We ran r2SCANh on Cs2MgCdAu2Te4 (C222) and found that its mean atomic volume is 37.0 Å³/atom.